Simulation summary

r²SCAN predicts that antimony replacing silicon in titanium orthosilicate (TiSiO4) [F-43m] (site fraction 1/4) (remark: doubtful: it includes the strain energy of another functional's geometry) has a ΔE_sub of 6.4 eV. PBEsol predicts that ScCuS2(11-20) surface [P3m1] (9.3-Å-thick slab) has an ionization potential of 4.9 eV. MACE-MPA-0 (machine-learned potential) gives Ti2CrMo3N6 [P-31m] an E_f of -0.8 eV per atom. RPBE gives a (110) film of LiIrGa2 (about 8 Å thick, with Mg for the outermost Li) a workfunction of 3.7 eV.